According to r2SCAN meta-GGA, tetragonal MgZrN2(001) surface in I4_1/amd, tetragonal (outermost layer N, subsurface MgZr, from the bulk band edges) has an ionisation energy of 4.37 eV.